GW (G0W0 from r2SCAN) run on MgCdTeSe (R3m) finished: calculated minimum vertical gap between the valence and conduction bands = 2.30 eV, QP weight at the VBM = 0.78, spectral weight of the quasiparticle peak at the CBM = 0.81, calculated electronic band gap Eg with SOC included = 2.04 eV, calculated direct gap Eg,dir with spin-orbit coupling included = 2.04 eV